With HSE06@PBE, we obtain for the wurtzite AlN(10-10) surface in P63mc, no. 186 (8.1 Å slab) an ionization potential of 6.57 eV. In the lab, AlN (P63mc) shows an ionisation energy of 9.5 eV (air-exposed epitaxial film, unchanged after sputter and anneal, synchrotron ARUPS).
With PBE, we obtain for the double perovskite La2LiO6Ru(010) surface (8.7 Å slab) (remark: not the ground state) an ionization potential of 4.90 eV.
With rev-vdW-DF2, we obtain for an ultrathin sheet of Janus PtSSe in P3m1, no. 156 (thickness of 3 layers) (remark: doubtful) an ionization potential of 6.02 eV.
Calculations on the monoclinic ClKO3(010) surface in P21/m, no. 11 (8.4 Å slab) with HSE06@PBE yield an ionization potential of 7.70 eV.